Simulation summary

Crystal, System, Functional, Remark, Result
anatase TiO₂ supercell of 8 formula units with 1 Ti replaced by Be and 1 O vacancy, "space group P1, lowest-energy configuration sampled, fully relaxed at zero pressure, a ≤ b in the parent anatase frame, single domain, strain held fixed, 0 K", LDA, the same calculation in r2SCAN+rVV10 missed its lab check, "b-axis large-signal dielectric constant κ for a ±1 MV/cm field swing 25.1; electric-field-induced polarisation at 1 MV/cm along the stiffer of +b and −b 2.13 μC/cm2; b-axis energy storage density (ESD) at 1 MV/cm in the stiffer sense 1.06 J/cm³; field-induced polarization at 1 MV/cm along b in the softer sense 2.14 μC/cm2; energy-storage density W at E = 1 MV/cm (E ∥ b, softer polarity) 1.07 J/cm³"
anatase polymorph of TiO₂ doped substitutionally with 2 Y (for Ti) and interstitially with 2 Li per 8 formula units, "most stable configuration found, cell and ions fully relaxed, P1̄ symmetry, ideal anatase axes (a ≤ b), single-domain response at fixed strain, T = 0 K", GGA-PBEsol, the same calculation in r2SCAN+rVV10 missed its lab check; the anatase cell is partly reconstructed, a-axis relative permittivity between −1 and +1 MV/cm 43.1; change in a-axis polarization from 0 to 1 MV/cm 3.72 μC/cm2; dielectric energy density under a field of 1 MV/cm applied along a 1.85 J/cm³
perovskite SrTiO₃:Ca (4 Ca_Sr per 8 f.u.), "one quasi-random cell, (001) film clamped to the lattice of LaNiO3, space group Pm, pseudocubic axes a ≤ b, single domain at 0 K and fixed strain", LDA, "the same calculation in r2SCAN+rVV10 missed its lab check; the perovskite cell's tilts and polarity may come from its cation order; for one orientation of the dopants; the cell is polar, so this may be a frozen ferroelectric's response; omits the quantum motion that keeps real SrTiO3 non-polar", "ΔD/(ε0 ΔE) normal to the film between E = ±1 MV/cm 58.9; P_ind normal to the film (E = 1 MV/cm, stiffer sense) 4.22 μC/cm2; volumetric energy storage density (ESD) at 1 MV/cm across the film thickness in the stiffer bias polarity 2.03 J/cm³"
anatase TiO2, "(100) film at -0.5% biaxial strain, space group Imma, the ideal anatase cell's axes, single domain at 0 K and fixed strain", GGA-PBEsol, the same calculation in r2SCAN+rVV10 missed its lab check, ΔD/(ε0 ΔE) normal to the film between E = ±1 MV/cm 66.6; induced polarization along the film normal at E = 1 MV/cm 5.81 μC/cm2; out-of-plane energy storage density at 1 MV/cm 2.89 J/cm³
Ruddlesden-Popper Sr₄Ti₃O₁₀ with 4 Sr replaced by Ca per 2 formula units, "lowest arrangement found, stress-free, space group Aea2, the ideal Ruddlesden-Popper cell's axes a ≤ b, single domain at 0 K and fixed strain", GGA-PBEsol, "the same calculation in r2SCAN+rVV10 missed its lab check; the Ruddlesden-Popper cell can't hold tilts that may lower it; the cell is polar, so this may be a frozen ferroelectric's response", "b-axis large-signal dielectric constant κ for a ±1 MV/cm field swing 112; electric-field-induced polarisation at 1 MV/cm along the stiffer of +b and −b 7.84 μC/cm2; b-axis energy storage density (ESD) at 1 MV/cm in the stiffer sense 3.46 J/cm³; field-induced polarization at 1 MV/cm along b in the softer sense 11.89 μC/cm2; energy-storage density W at E = 1 MV/cm (E ∥ b, softer polarity) 6.06 J/cm³"
perovskite AgTaO3, "stress-free, space group R-3c, pseudocubic axes a ≤ b ≤ c, single domain at 0 K and fixed strain", GGA-PBEsol, the same calculation in r2SCAN+rVV10 missed its lab check; the soft mode is very sensitive to the pseudopotentials, large-signal permittivity along c over ±1 MV/cm 176; induced polarization along c at 1 MV/cm 15.47 μC/cm2; c-axis energy storage density (ESD) at 1 MV/cm 5.73 J/cm³
Be-doped rock-salt MgO (1 Be replacing Mg in 16 formula units), "(111) film at +2% biaxial strain, space group Cm, pseudocubic axes a ≤ b ≤ c, single domain at 0 K and fixed strain", r2SCAN+rVV10 with PBEsol's Born charges and ε∞, "not checked against measurements; r2SCAN+rVV10 misses the rise in permittivity seen in real (Be,Mg)O films", ΔD/(ε0 ΔE) normal to the film between E = ±1 MV/cm 10.3; induced polarization along the film normal at E = 1 MV/cm 0.83 μC/cm2; out-of-plane energy storage density at 1 MV/cm 0.41 J/cm³
rutile (110) TiO₂/ZrO₂ SL, "period of 2 + 1 cation planes, zero-stress cell, P1̄ symmetry, axes of the ideal rutile cell with a ≤ b, single domain, constant strain, T = 0 K", LDA, the same calculation in r2SCAN+rVV10 missed its lab check; the rutile cell can't hold a distortion that may lower it; undoped rutile TiO2 comes out much too soft, out-of-plane dielectric constant between fields of ±1 MV/cm 78.1; ΔP⊥ at an out-of-plane field of 1 MV/cm 6.82 μC/cm2; energy stored per unit volume at 1 MV/cm along the layer normal 3.37 J/cm³
perovskite BaTiO₃:Sn (5 Sn_Ti per 8 f.u.), "one quasi-random cell, stress-free, space group Amm2, pseudocubic axes a ≤ b ≤ c, single domain at 0 K and fixed strain", r2SCAN+rVV10 with PBEsol's Born charges and ε∞, not checked against measurements, a-axis relative permittivity between −1 and +1 MV/cm 26.3; change in a-axis polarization from 0 to 1 MV/cm 2.24 μC/cm2; dielectric energy density under a field of 1 MV/cm applied along a 1.12 J/cm³
rutile TiO2 with 1 Zn for Ti and 1 O vacancy in 8 formula units, "lowest arrangement found, stress-free, space group Cm, the ideal rutile cell's axes a ≤ b, single domain at 0 K and fixed strain", GGA-PBEsol, "the same calculation in r2SCAN+rVV10 missed its lab check; the cell is polar, so this may be a frozen ferroelectric's response; undoped rutile TiO2 comes out much too soft", "large-signal permittivity along c over ±1 MV/cm 103; field-induced polarisation along c at 1 MV/cm, stiffer sense 8.09 μC/cm2; volumetric energy density stored at a c-axis bias of 1 MV/cm of the stiffer polarity 3.80 J/cm³; field-induced polarisation along c at 1 MV/cm, softer sense 10.00 μC/cm2; dielectric energy storage density at 1 MV/cm along the more polarizable of the +c and −c directions 4.95 J/cm³"
perovskite-phase BaSnO₃, "(001) film at +3% biaxial strain, space group Fmmm, pseudocubic axes a ≤ b, single domain at 0 K and fixed strain", r2SCAN+rVV10 with PBEsol's Born charges and ε∞, not checked against measurements; its symmetry isn't settled, ΔD/(ε0 ΔE) normal to the film between E = ±1 MV/cm 17.1; induced polarization along the film normal at E = 1 MV/cm 1.42 μC/cm2; out-of-plane energy storage density at 1 MV/cm 0.72 J/cm³
"TiO₂:Ga (rutile, 2 Ga_Ti + 1 V_O in 8 f.u.)", "stress-free P1 phase, most stable arrangement tested, ideal rutile frame with a ≤ b, single-domain state at fixed strain and 0 K", GGA-PBEsol, "the same calculation in r2SCAN+rVV10 missed its lab check; functionals disagree on whether it's polar; seems to include a switch that may be irreversible; the cell is polar, so this may be a frozen ferroelectric's response; undoped rutile TiO2 comes out much too soft", "b-axis large-signal dielectric constant κ for a ±1 MV/cm field swing 135; electric-field-induced polarisation at 1 MV/cm along the stiffer of +b and −b 10.28 μC/cm2; b-axis energy storage density (ESD) at 1 MV/cm in the stiffer sense 5.04 J/cm³; field-induced polarization at 1 MV/cm along b in the softer sense 13.50 μC/cm2; energy-storage density W at E = 1 MV/cm (E ∥ b, softer polarity) 3.32 J/cm³"
anatase TiO2 with 1 Si for Ti in 8 formula units, "(001) film at -2% biaxial strain, space group P-42m, the ideal anatase cell's axes a ≤ b, single domain at 0 K and fixed strain", GGA-PBEsol, the same calculation in r2SCAN+rVV10 missed its lab check, ΔD/(ε0 ΔE) normal to the film between E = ±1 MV/cm 25.8; induced polarization along the film normal at E = 1 MV/cm 2.19 μC/cm2; out-of-plane energy storage density at 1 MV/cm 1.10 J/cm³
rock-salt MgO with 1 Ca for Mg in 16 formula units, "stress-free, space group Im-3m, pseudocubic axes a ≤ b ≤ c, single domain at 0 K and fixed strain", LDA, "not checked against measurements; r2SCAN+rVV10 misses the rise in permittivity seen in real (Be,Mg)O films", large-signal permittivity along c over ±1 MV/cm 10.3; induced polarization along c at 1 MV/cm 0.83 μC/cm2; c-axis energy storage density (ESD) at 1 MV/cm 0.41 J/cm³
zirconium-alloyed rutile TiO₂ containing 1 Zr in place of Ti per 8 formula units, "(110) film with the in-plane lattice parameters of IrO₂, Cm symmetry, ideal rutile axes ordered a ≤ b, one domain, cell shape and volume fixed, 0 K", GGA-PBEsol, "the same calculation in r2SCAN+rVV10 missed its lab check; for one orientation of the dopants; seems to include a switch that may be irreversible; the cell is polar, so this may be a frozen ferroelectric's response; its symmetry isn't settled; undoped rutile TiO2 comes out much too soft", "ΔD/(ε0 ΔE) normal to the film between E = ±1 MV/cm 201; P_ind normal to the film (E = 1 MV/cm, stiffer sense) 14.31 μC/cm2; volumetric energy storage density (ESD) at 1 MV/cm across the film thickness in the stiffer bias polarity 6.87 J/cm³"
"Sc-substituted CaTiO₃ perovskite (2 Sc replacing Ti, 1 O vacancy, 8-f.u. cell)", "stress-free P1 cell, most stable ordering found, pseudocubic frame with a ≤ b ≤ c, single-domain state at 0 K, strain held fixed", GGA-PBEsol, "the same calculation in r2SCAN+rVV10 missed its lab check; the cell is polar, so this may be a frozen ferroelectric's response; r2SCAN+rVV10 overestimates undoped CaTiO3's permittivity", "b-axis large-signal dielectric constant κ for a ±1 MV/cm field swing 65.1; electric-field-induced polarisation at 1 MV/cm along the stiffer of +b and −b 5.63 μC/cm2; b-axis energy storage density (ESD) at 1 MV/cm in the stiffer sense 2.87 J/cm³; field-induced polarization at 1 MV/cm along b in the softer sense 5.73 μC/cm2; energy-storage density W at E = 1 MV/cm (E ∥ b, softer polarity) 2.90 J/cm³"
rutile TiO2 with 1 La for Ti and 1 Cl for O in 8 formula units, "lowest arrangement found, stress-free, space group Imm2, the ideal rutile cell's axes a ≤ b, single domain at 0 K and fixed strain", LDA, "the same calculation in r2SCAN+rVV10 missed its lab check; the cell is polar, so this may be a frozen ferroelectric's response; undoped rutile TiO2 comes out much too soft", b-axis large-signal dielectric constant κ for a ±1 MV/cm field swing 50.3; induced polarisation along the b axis at 1 MV/cm 4.37 μC/cm2; stored energy density U under an electric field of 1 MV/cm along b 2.13 J/cm³
rutile TiO₂ supercell (16 formula units) containing 2 interstitial H plus 1 Be substituting for Ti, "stress-free P1 phase, most stable arrangement tested, ideal rutile frame with a ≤ b, single-domain state at fixed strain and 0 K", GGA-PBEsol, "the same calculation in r2SCAN+rVV10 missed its lab check; the rutile cell is partly reconstructed; the rutile cell can't hold a distortion that may lower it; the cell is polar, so this may be a frozen ferroelectric's response; undoped rutile TiO2 comes out much too soft", "large-signal permittivity along c over ±1 MV/cm 219; field-induced polarisation along c at 1 MV/cm, stiffer sense 18.02 μC/cm2; volumetric energy density stored at a c-axis bias of 1 MV/cm of the stiffer polarity 7.93 J/cm³; field-induced polarisation along c at 1 MV/cm, softer sense 20.57 μC/cm2; dielectric energy storage density at 1 MV/cm along the more polarizable of the +c and −c directions 8.87 J/cm³"
"anatase TiO₂:Sc,Cl (2 Sc replacing Ti, 2 Cl replacing O, 8-formula-unit cell)", "space group P1, lowest-energy configuration sampled, fully relaxed at zero pressure, a ≤ b in the parent anatase frame, single domain, strain held fixed, 0 K", LDA, the same calculation in r2SCAN+rVV10 missed its lab check, "b-axis large-signal dielectric constant κ for a ±1 MV/cm field swing 33.2; electric-field-induced polarisation at 1 MV/cm along the stiffer of +b and −b 2.85 μC/cm2; b-axis energy storage density (ESD) at 1 MV/cm in the stiffer sense 1.42 J/cm³; field-induced polarization at 1 MV/cm along b in the softer sense 2.86 μC/cm2; energy-storage density W at E = 1 MV/cm (E ∥ b, softer polarity) 1.42 J/cm³"
perovskite LaScO3, "(001) film at 0% biaxial strain, space group Pnma, pseudocubic axes a ≤ b, single domain at 0 K and fixed strain", GGA-PBEsol, not checked against measurements, ΔD/(ε0 ΔE) normal to the film between E = ±1 MV/cm 31.2; induced polarization along the film normal at E = 1 MV/cm 2.68 μC/cm2; out-of-plane energy storage density at 1 MV/cm 1.34 J/cm³
TiO₂ in the anatase structure, "(001) film strained 50% of the way to the lattice of CaRuO3, space group I41/amd, the ideal anatase cell's axes a ≤ b, single domain at 0 K and fixed strain", GGA-PBEsol, the same calculation in r2SCAN+rVV10 missed its lab check, ΔD/(ε0 ΔE) normal to the film between E = ±1 MV/cm 29.4; induced polarization along the film normal at E = 1 MV/cm 2.52 μC/cm2; out-of-plane energy storage density at 1 MV/cm 1.26 J/cm³
SnO₂ in the anatase structure, "stress-free, space group I41/amd, the ideal anatase cell's axes a ≤ b, single domain at 0 K and fixed strain", r2SCAN+rVV10 with PBEsol's Born charges and ε∞, this method missed its lab check, b-axis large-signal dielectric constant κ for a ±1 MV/cm field swing 9.57; induced polarisation along the b axis at 1 MV/cm 0.76 μC/cm2; stored energy density U under an electric field of 1 MV/cm along b 0.38 J/cm³
Ba₂ZrO₄ (Ruddlesden-Popper), "coherent (001) film at 0% biaxial strain, one P42/ncm domain, ideal R-P cell axes chosen so that a ≤ b, 0 K, strain held constant", GGA-PBEsol, not checked against measurements; functionals give different space groups, ΔD/(ε0 ΔE) normal to the film between E = ±1 MV/cm 20.9; induced polarization along the film normal at E = 1 MV/cm 1.76 μC/cm2; out-of-plane energy storage density at 1 MV/cm 0.89 J/cm³
rutile (100) TiO₂/GeO₂ SL, "2 and 1 cation planes in turn, stress-free, space group Pnnm, the ideal rutile cell's axes, single domain at 0 K and fixed strain", LDA, the same calculation in r2SCAN+rVV10 missed its lab check; undoped rutile TiO2 comes out much too soft, out-of-plane dielectric constant between fields of ±1 MV/cm 34.9; ΔP⊥ at an out-of-plane field of 1 MV/cm 3.00 μC/cm2; energy stored per unit volume at 1 MV/cm along the layer normal 1.49 J/cm³
tin-alloyed rutile TiO₂ containing 1 Sn in place of Ti per 8 formula units, "(001) film at +2% biaxial strain, space group P1, the ideal rutile cell's axes a ≤ b, single domain at 0 K and fixed strain", GGA-PBEsol, "the same calculation in r2SCAN+rVV10 missed its lab check; functionals disagree on whether it's polar; the cell is polar, so this may be a frozen ferroelectric's response; undoped rutile TiO2 comes out much too soft", "ΔD/(ε0 ΔE) normal to the film between E = ±1 MV/cm 179; P_ind normal to the film (E = 1 MV/cm, stiffer sense) 14.00 μC/cm2; volumetric energy storage density (ESD) at 1 MV/cm across the film thickness in the stiffer bias polarity 6.60 J/cm³"
perovskite-phase PbTiO₃, "(001) film at 0% biaxial strain, space group Amm2, pseudocubic axes a ≤ b, single domain at 0 K and fixed strain", r2SCAN+rVV10 with PBEsol's Born charges and ε∞, "this method missed its lab check; the cell is polar, so this may be a frozen ferroelectric's response", ΔD/(ε0 ΔE) normal to the film between E = ±1 MV/cm 297; induced polarization along the film normal at E = 1 MV/cm 26.24 μC/cm2; out-of-plane energy storage density at 1 MV/cm 11.39 J/cm³
perovskite SrTiO₃:Ba (4 Ba_Sr per 8 f.u.), "one quasi-random cell, (111) film at +2% biaxial strain, space group Cc, pseudocubic axes a ≤ b ≤ c, single domain at 0 K and fixed strain", LDA, "the same calculation in r2SCAN+rVV10 missed its lab check; for one orientation of the dopants; the cell is polar, so this may be a frozen ferroelectric's response; omits the quantum motion that keeps real SrTiO3 non-polar", "ΔD/(ε0 ΔE) normal to the film between E = ±1 MV/cm 84.6; P_ind normal to the film (E = 1 MV/cm, stiffer sense) 6.75 μC/cm2; volumetric energy storage density (ESD) at 1 MV/cm across the film thickness in the stiffer bias polarity 3.37 J/cm³"
perovskite-phase SrTiO₃, "(110) film clamped to the lattice of SrIrO3, space group Cc, pseudocubic axes a ≤ b, single domain at 0 K and fixed strain", GGA-PBEsol, "the same calculation in r2SCAN+rVV10 missed its lab check; seems to include a switch that may be irreversible; the cell is polar, so this may be a frozen ferroelectric's response; omits the quantum motion that keeps real SrTiO3 non-polar", "ΔD/(ε0 ΔE) normal to the film between E = ±1 MV/cm 289; P_ind normal to the film (E = 1 MV/cm, stiffer sense) 10.51 μC/cm2; volumetric energy storage density (ESD) at 1 MV/cm across the film thickness in the stiffer bias polarity 4.40 J/cm³"
perovskite-phase SrTiO₃, "single-domain I4cm film, (001) orientation, biaxial strain of -3%, a ≤ b in pseudocubic notation, fixed cell at 0 K", LDA, "the same calculation in r2SCAN+rVV10 missed its lab check; the cell is polar, so this may be a frozen ferroelectric's response; omits the quantum motion that keeps real SrTiO3 non-polar", "ΔD/(ε0 ΔE) normal to the film between E = ±1 MV/cm 50.6; P_ind normal to the film (E = 1 MV/cm, stiffer sense) 3.72 μC/cm2; volumetric energy storage density (ESD) at 1 MV/cm across the film thickness in the stiffer bias polarity 1.80 J/cm³"
"TiO₂:Sc (rutile, 2 Sc_Ti + 1 V_O in 8 f.u.)", "lowest arrangement found, (110) film clamped to the lattice of IrO2, space group Imm2, the ideal rutile cell's axes a ≤ b, single domain at 0 K and fixed strain", GGA-PBEsol, the same calculation in r2SCAN+rVV10 missed its lab check; for one orientation of the dopants; undoped rutile TiO2 comes out much too soft, "ΔD/(ε0 ΔE) normal to the film between E = ±1 MV/cm 19.0; P_ind normal to the film (E = 1 MV/cm, stiffer sense) 1.57 μC/cm2; volumetric energy storage density (ESD) at 1 MV/cm across the film thickness in the stiffer bias polarity 0.78 J/cm³"
rutile (100) TiO₂/ZrO₂ SL, "2 and 2 cation planes in turn, stress-free, space group Pc, the ideal rutile cell's axes, single domain at 0 K and fixed strain", GGA-PBEsol, "the same calculation in r2SCAN+rVV10 missed its lab check; the cell is polar, so this may be a frozen ferroelectric's response; undoped rutile TiO2 comes out much too soft", out-of-plane dielectric constant between fields of ±1 MV/cm 44.8; ΔP⊥ at an out-of-plane field of 1 MV/cm 3.88 μC/cm2; energy stored per unit volume at 1 MV/cm along the layer normal 1.93 J/cm³
Sr₄Ti₃O₁₀ (Ruddlesden-Popper), "(001) film clamped to the lattice of SrRuO3, space group Cmce, the ideal Ruddlesden-Popper cell's axes a ≤ b, single domain at 0 K and fixed strain", LDA, the same calculation in r2SCAN+rVV10 missed its lab check; functionals disagree on whether it's polar; its symmetry isn't settled, ΔD/(ε0 ΔE) normal to the film between E = ±1 MV/cm 34.2; induced polarization along the film normal at E = 1 MV/cm 2.94 μC/cm2; out-of-plane energy storage density at 1 MV/cm 1.47 J/cm³